Simulation summary

magnesium hafnium boride MgHfB4 (P6/mmm, No. 191) by r²SCAN -> principal component of the electric field gradient at the magnesium site 0.13 ×10²¹ V/m², EFG asymmetry (Mg) 0.00, absolute value of eQV_zz/h at the magnesium nucleus 0.608 MHz, highest zero-field quadrupole resonance frequency of the Mg nuclei 0.182 MHz, principal component of the electric field gradient at the hafnium site 13.6 ×10²¹ V/m², EFG asymmetry (Hf) 0.00
Zr5GeBi2 (Pbam, No. 55) by r²SCAN -> principal component of the electric field gradient at the germanium site 9.16 ×10²¹ V/m², EFG asymmetry (Ge) 0.29, absolute value of eQV_zz/h at the germanium nucleus 43.4 MHz, highest zero-field quadrupole resonance frequency of the Ge nuclei 7.18 MHz, principal component of the electric field gradient at the bismuth site -11.4 ×10²¹ V/m², EFG asymmetry (Bi) 0.26